When Sr(Ba) in Au2BaIn (R-3m) (1 out of 8) is calculated with PET-OMAD-S (machine-learned potential), the energy of substitution is -0.03 eV.